DFT results

PBEsol run on Sn3Sr2BaO9 [P4/mmm, tetragonal], -3% (001) biaxial strain finished: direction-averaged hole mass m_h (harmonic mean) = 1.292 m0, strain energy E_s = 29.29 meV per atom, half-trace of the in-plane stress tensor (compression negative) = -11.94 GPa